First-principles data

Ti2ZnSn in I4/mmm; r²SCAN; in-plane ρ_0 × λ (⊥ c) 10.85 10⁻¹⁶ Ω m²; ρ_0λ along c 13.72 10⁻¹⁶ Ω m²
Pd3W in I4/mmm; r²SCAN; in-plane ρ_0 × λ (⊥ c) 7.868 10⁻¹⁶ Ω m²; ρ_0λ along c 26.96 10⁻¹⁶ Ω m²
NbAu2Ag in P4/mmm; r²SCAN; in-plane ρ_0 × λ (⊥ c) 7.563 10⁻¹⁶ Ω m²; ρ_0λ along c 13.80 10⁻¹⁶ Ω m²
Cu2NbTi in P4/mmm, using the TiNbZn2 cell parameters; PBEsol; in-plane ρ_0 × λ (⊥ c) 5.334 10⁻¹⁶ Ω m²
InAlSn2 in P4/mmm; r²SCAN; in-plane ρ_0 × λ (⊥ c) 6.768 10⁻¹⁶ Ω m²; ρ_0λ along c 11.03 10⁻¹⁶ Ω m²
CuRhTi in I4mm; LDA; in-plane ρ_0 × λ (⊥ c) 18.68 10⁻¹⁶ Ω m²; ρ_0λ along c 23.63 10⁻¹⁶ Ω m²
Zr4AgGa in I422; PBEsol; in-plane ρ_0 × λ (⊥ c) 23.39 10⁻¹⁶ Ω m²; ρ_0λ along c 13.45 10⁻¹⁶ Ω m²; isotropic Poisson ratio (VRH) 0.371; v_L (polycrystal) 4.619 km s⁻¹; polycrystalline transverse sound velocity 2.093 km s⁻¹; Debye temperature from elastic constants 258.4 K
SrCuSi in P-6m2; r²SCAN; in-plane ρ_0 × λ (⊥ c) 10.63 10⁻¹⁶ Ω m²; ρ_0λ along c 67.58 10⁻¹⁶ Ω m²
Ag2RhCu in P4mm, on the lattice of Ir2RhCu; r²SCAN; in-plane ρ_0 × λ (⊥ c) 7.258 10⁻¹⁶ Ω m²; ρ_0λ along c 15.52 10⁻¹⁶ Ω m²
AgHf3 in P4/mmm; PBEsol; in-plane ρ_0 × λ (⊥ c) 13.75 10⁻¹⁶ Ω m²; ρ_0λ along c 24.22 10⁻¹⁶ Ω m²; isotropic Poisson ratio (VRH) 0.300; v_L (polycrystal) 3.824 km s⁻¹; polycrystalline transverse sound velocity 2.042 km s⁻¹; Debye temperature from elastic constants 249.6 K
AlInZr2 in I-4m2; r²SCAN; in-plane ρ_0 × λ (⊥ c) 35.82 10⁻¹⁶ Ω m²; ρ_0λ along c 20.50 10⁻¹⁶ Ω m²
La2CaGeO in P4/mmm; PBEsol; in-plane ρ_0 × λ (⊥ c) 13.05 10⁻¹⁶ Ω m²; ρ_0λ along c 13.18 10⁻¹⁶ Ω m²; isotropic Poisson ratio (VRH) 0.292; v_L (polycrystal) 4.524 km s⁻¹; polycrystalline transverse sound velocity 2.453 km s⁻¹; Debye temperature from elastic constants 288.0 K
WV in P4/nmm; PBEsol; in-plane ρ_0 × λ (⊥ c) 6.080 10⁻¹⁶ Ω m²; ρ_0λ along c 6.431 10⁻¹⁶ Ω m²
La2C in P4/mmm; r²SCAN; in-plane ρ_0 × λ (⊥ c) 18.80 10⁻¹⁶ Ω m²; ρ_0λ along c 17.44 10⁻¹⁶ Ω m²
NiTaSi in F-43m, (001)-plane biaxial strain: +2%, cell clamped out of plane; r²SCAN; in-plane ρ_0 × λ (⊥ c) 9.754 10⁻¹⁶ Ω m²; ρ_0λ along c 9.924 10⁻¹⁶ Ω m²; elastic strain energy 15.88 meV/atom; avg. in-plane stress (+ = tension) 8.148 GPa
ZnCdPt2 in P4/mmm; r²SCAN; in-plane ρ_0 × λ (⊥ c) 12.62 10⁻¹⁶ Ω m²; ρ_0λ along c 9.455 10⁻¹⁶ Ω m²